[rev-vdW-DF2] the reaction Rh(CH3)(PF3)2* → Rh(PF3)2* + CH3* on Al/Rh-terminated RhAl(110): TS Rh···C distance (bond cleavage) = 2.76 Å, imaginary frequency of the transition state (magnitude, rigid slab) = 73 cm-1, net Bader charge of the adsorbate at the transition state = -1.12 e, zero-point energy contribution to the forward activation barrier = -0.06 eV
[RPBE on rescaled r²SCAN geometries] WSi2 (space group I4/mmm), self-supporting film (orientation (101), thickness 1.19 nm), atomic layers: 12, termination: Si on W (both faces), unrelaxed first interlayer spacing: 0.99 Å, temperature: 300 K, current direction: [010] (remark: not checked against measurements): ballistic-limit G/W = 8.10 G₀/nm, ballistic conductance per unit area = 0.523 ×10¹⁵ S/m², ballistic conductance per area normalized to the bulk value = 4.00, (σ/τ)/(σ/τ)_bulk at equal constant τ = 2.25
[DFT (PBEsol)] α-Al2O3(0001) (hydroxylated, bridging OH: 15.3 nm⁻²), band of the bend of OH bonded to two Al (the highest in wavenumber of 3 such; one mode per cell) at the reacting site after the step O-H* + SiMe3(NMe2) → O-SiMe3* + HNMe2, simulation cell of 1.4 nm² (remark: not checked against measurements; the product may have lower forms): infrared intensity per cell for polarization perpendicular to the surface = 0.9 km/mol
[DFT (PBEsol)] perovskite BaTiO3 with 1 N_O and 1 F_O substitutions in 8 formula units, lowest-energy configuration found, relaxed to zero stress, space group Cm (remark: not checked against measurements): calculated E_gap = 1.90 eV
[r²SCAN+rVV10] a 2-atom Cu cluster on bare α-MoO3(010), lowest flat-lying form (remark: may include a change of the surface itself): smallest Cu-Cu separation within the cluster = 2.57 Å, shortest distance to a surface O atom = 1.83 Å, sum of the Bader charges of the cluster atoms = 1.56 e, cluster-projected net spin moment, Hirshfeld scheme = 0.0 μ_B, cluster–support adhesion energy, E_adh (gas-phase cluster fixed in the adsorbed geometry as reference, positive for binding) = 4.48 eV
[r2SCAN meta-GGA] amorphous In-Ga oxide (In:Ga = 2:1), O atom (bonded to 2 In and 2 Ga; 2.75 Å from the defect) at interstitial H (charge +1; as a hydroxyl; nearest metals Ga at 2.4 Å, In at 2.4 Å, Ga at 2.6 Å, Ga at 2.6 Å and In at 2.8 Å) (remark: such values missed their lab check; a learned potential made the glass; includes a lasting rearrangement of the glass): ¹⁷O quadrupole coupling C_Q (eQV_zz/h) = -2.06 MHz, asymmetry parameter η of the electric field gradient tensor = 0.38
[r²SCAN+rVV10] Ru(0001) (clean surface), RuO4 adsorbed on a full inhibitor layer of 1,3-dimethylimidazol-2-ylidene (bound by IMe → C5H7N2* + ½ H2; 3.8 per nm²), less one molecule per cell,, supercell area of 1.57 nm²: shortest O–Ru distance between the molecule and the surface (O in the molecule, Ru in the surface) = 1.91 Å, vertical position of the precursor's Ru atom relative to the topmost non-hydrogen atom of the unperturbed layer, positive above = -1.7 Å, net molecular charge in the adsorbed state (Bader partitioning) = -2.06 e
[ωB97M-V//ωB97X-D3(BJ)] gas-phase dissociation SiF2(OSiMe3)⁺ (rearranged) → SiF(OSiMe3)⁺ + F (remark: not checked against measurements): E_diss at 0 K = 7.69 eV
[r2SCAN meta-GGA] amorphous gallium-zinc oxide (1:1 Ga:Zn), Zn atom (bonded to 4 O; to 5 O without the defect; 3.59 Å from the defect) at an O vacancy holding one H (charge +1; as H on metal; the missing O was bonded to 1 Ga and 3 Zn; nearest metals Zn at 1.7 Å, Zn at 1.8 Å, Zn at 2.6 Å, Ga at 3.2 Å and Ga at 3.2 Å) (remark: not checked against measurements; a learned potential made the glass; includes a lasting rearrangement of the glass; without the cell's charged background, about 0.2 eV higher per unit of positive charge; with the core hole its sign may differ): initial-state chemical shift of the Zn 1s binding energy from its mean in the defect-free film = 0.69 eV, initial-state zinc 1s core-electron binding energy minus that of the same atom without the defect = 0.47 eV
[rev-vdW-DF2//r²SCAN+rVV10] otherwise Cl-covered Ge(001)-2×1, reaction Si3H8(g) → Si2H5* + SiH3* (dissociative adsorption) at the two atoms of one dimer (bare Ge and bare Ge), 2.56 nm² cell (remark: not checked against measurements; one fragment hasn't reached its own site; other bonds change too): ΔE_rxn from the separated reactants to the product = -0.57 eV
[r²SCAN+rVV10] Pt(111) (clean surface), reaction HfCp2Me2 → Hf(C5H5)2Me* + Me* (HfCp2Me2 = bis(cyclopentadienyl)dimethylhafnium), supercell area of 1.07 nm² (remark: this method missed its lab check on barriers; a lower path may exist; a lower, reacted state exists; its electronic state is in doubt): activation barrier from the adsorbed state = 0.23 eV
[PBEsol + Boltzmann transport with a constant mean free path] Zr2SnC MAX phase, after r2SCAN structural relaxation (remark: the same calculation in r2SCAN missed its lab check): apparent Hall density at T = 295 K based on the magnitude of the average RH = 3.35 ×10²² cm⁻³, ratio of Hall mobility to mean free path (in nm) at 295 K = 1.24 cm² V⁻¹ s⁻¹
[DFT (PBEsol)] AlN, layered hexagonal, buckling suppressed by constraint, Sc dopant on 41.7% of cation sites, εxx = εyy = +2% referred to the wurtzite phase's (0001) plane, one SQS realization, Al28Sc20N48 (remark: not checked against measurements): film energy relative to the wurtzite-type film = 31.7 meV per formula unit
[r²SCAN-D4//ωB97X-D3(BJ)] gas-phase ion-pair formation e⁻ + SrMe → Sr⁺ + CH3⁻ + e⁻ (remark: not checked against measurements): thermochemical threshold at 0 K = 7.16 eV
[PW6B95-D3(BJ)//ωB97X-D3(BJ)] complex formed by MoOF4 and Si(NH2)4 before they react in the gas phase to yield Mo(NHSi(NH2)3)(OH)F4, singlet; second reactant: a molecular model of an amino group; surface modeled: silicon nitride (remark: not checked against measurements): enthalpy change from the free reactants at 298 K = -69.1 kJ/mol
[PBE0-D3(BJ)//ωB97X-D3(BJ)] gas-phase dissociative ionization e⁻ + CrO2H(OiPr) → CrO2(OiPr)⁺ (rearranged) + H + 2 e⁻ (remark: not checked against measurements): thermochemical threshold at 0 K = 10.40 eV